{"formula": "NbVS₄", "sg": "#51", "xc": "r2SCAN+rVV10", "theoretical density [g cm⁻³]": 4.00, "E_compound − E_competing phases [meV/atom]": 41, "cohesive energy [eV per atom]": 5.13, "density of states at the Fermi energy [per eV per atom]": 0.24}
{"formula": "rhombohedral Y2Fe17N3", "sg": "R-3m", "xc": "DFT-r2SCAN", "theoretical density [g cm⁻³]": 7.08, "E_compound − E_competing phases [meV/atom]": 116, "cohesive energy [eV per atom]": 4.90, "density of states at the Fermi energy [per eV per atom]": 0.41}
{"formula": "TiMoGe₂", "sg": "#55", "case": "no spin", "xc": "DFT-r2SCAN", "theoretical density [g cm⁻³]": 7.49, "cohesive energy [eV per atom]": 4.86, "density of states at the Fermi energy [per eV per atom]": 0.472}
{"formula": "ZnTaN2", "sg": "P21/m", "xc": "DFT-r2SCAN", "theoretical density [g cm⁻³]": 8.76, "E_compound − E_competing phases [meV/atom]": 77, "cohesive energy [eV per atom]": 5.57}
{"formula": "BaMnSbSe₄", "sg": "#14", "xc": "DFT-r2SCAN", "theoretical density [g cm⁻³]": 5.38, "E_compound − E_competing phases [meV/atom]": 5, "cohesive energy [eV per atom]": 3.65}
{"formula": "CoB", "sg": "#63", "measured": "CoB (Pnma): density = 7.25 g/cm³ (291 K)", "xc": "DFT-r2SCAN", "theoretical density [g cm⁻³]": 7.58, "cohesive energy [eV per atom]": 5.73, "density of states at the Fermi energy [per eV per atom]": 0.299}
{"formula": "InIrO", "sg": "P-3", "xc": "DFT-r2SCAN", "theoretical density [g cm⁻³]": 11.99, "E_compound − E_competing phases [meV/atom]": 248, "cohesive energy [eV per atom]": 4.95, "density of states at the Fermi energy [per eV per atom]": 0.27}
{"formula": "Al₂WO₆", "sg": "#136", "xc": "DFT-r2SCAN", "theoretical density [g cm⁻³]": 6.40, "E_compound − E_competing phases [meV/atom]": 13, "cohesive energy [eV per atom]": 6.43}
{"formula": "SnTcO₄", "sg": "#109", "xc": "DFT-r2SCAN", "theoretical density [g cm⁻³]": 6.68, "E_compound − E_competing phases [meV/atom]": 23, "cohesive energy [eV per atom]": 5.20}
{"formula": "NaIn₂Bi", "sg": "#63", "xc": "r2SCAN+rVV10", "theoretical density [g cm⁻³]": 6.98, "cohesive energy [eV per atom]": 2.41, "density of states at the Fermi energy [per eV per atom]": 0.345}
{"formula": "SrLa2ZnO5", "sg": "C2/m", "xc": "DFT-r2SCAN", "theoretical density [g cm⁻³]": 6.10, "E_compound − E_competing phases [meV/atom]": 24, "cohesive energy [eV per atom]": 5.87}
{"formula": "Au₃B₇O₁₃Cl", "sg": "#219", "xc": "DFT-r2SCAN", "theoretical density [g cm⁻³]": 6.36, "E_compound − E_competing phases [meV/atom]": 77, "cohesive energy [eV per atom]": 5.66}